Simulation summary

Calculations on cadmium substituting for copper (Cd_Cu) in SnHgCu2Te4 in I-42m, no. 121 (1 of 8 replaced) with r²SCAN yield a ΔE_sub of -0.24 eV.
Calculations on the (10-10) surface of La2PtSe in R-3m (12.0 Å film) with PBEsol yield a surface energy σ of 1.15 J m⁻².
Calculations on neutral antisite zirconium on the hafnium sublattice (Zr_Hf) (site 1 of 3) in Zr2Hf3SSe9 in P3m1, no. 156 (45-atom host supercell, chemical potentials taken from the elemental phases) with optB88-vdW (remark: doubtful: it includes the strain energy of another functional's geometry) yield a formation enthalpy of -0.03 eV.
With PBEsol, we obtain for substitutional lutetium (Lu_Ru) in Ru (1 of 36 replaced) an average DOS within approximately ±0.4 eV of the Fermi level of 0.844 states/eV per atom.
Calculations on Co2PdCuO in P4/mmm with r²SCAN (remark: doubtful: the cell isn't fully relaxed) yield an average DOS within approximately ±0.4 eV of the Fermi level of 1.082 states/eV per atom, a degree of spin polarisation around EF of -78.56 %, a highest spin moment of any atom of 1.695 μB and an energy relative to the composition-weighted average of Pd3CuO and Co3CuO in their Pm-3m forms of 32.71 meV/atom.
Calculations on niobium substituting for tin (Nb_Sn) in stannite SnHgCu2Se4 in I-42m, no. 121 (1 of 4 replaced) with PBEsol+DMFT yield a long-time d-shell moment in the paramagnet (maximum over sites) of 0.541 μB and a highest instantaneous on-site magnetic moment of the d electrons of 1.756 μB.
With r²SCAN, we obtain for AlInPSb(010) in P21/m, no. 11 (9.9 Å thick layer) a vacuum work function of 4.48 eV.
With LAK, we obtain for YO2 in C2/m (remark: doubtful: it includes the strain energy of another functional's geometry) a ΔHf of -3.31 eV atom⁻¹.
Calculations on neutral antisite gallium on the phosphorus sublattice (Ga_P) (site 4 of 4) in AlGa7P4As4 in R3m, no. 160 (48-site supercell) with r²SCAN (remark: doubtful: the moment doesn't fit the electron count, so bands are partly filled on this k-mesh) yield a total spin moment per cell of 1 μB and a highest spin moment of any atom of 0.134 μB.
With mBEEF, we obtain for NbTa2HfN4(11-20) in P3m1, no. 156 (6.0 Å thick layer) (remark: doubtful: it includes the strain energy of another functional's geometry) a surface energy σ of 2.34 J m⁻².
With r2SCAN+rVV10, we obtain for PdTe in R-3m, no. 166 a lattice parameter a of 4.007 Å and a c lattice constant of 19.55 Å.
With HSE03, we obtain for the (10-10) surface of Y3RuAl3Sn2 in P-62m (6.2 Å film) (remark: doubtful: it includes the strain energy of another functional's geometry) a surface energy σ of 1.19 J m⁻².
Calculations on Ga6Te3SeS2 in Cm with HLE16 yield a reciprocal of the direction-averaged inverse hole effective mass of 0.547 m0.
Calculations on InTi2 in P63/mmc, no. 194 with PBEsol yield a K0 of 116 GPa.
With r²SCAN, we obtain for molybdenum substituting for titanium (Mo_Ti) in L12 Rh3Ti (1 of 8 replaced) a ΔE_sub of 1.35 eV.
Calculations on Cu substituting for Co in BaCoGa6 in P4/mmm (1 in 4) with r²SCAN yield a ΔE_sub of -0.48 eV.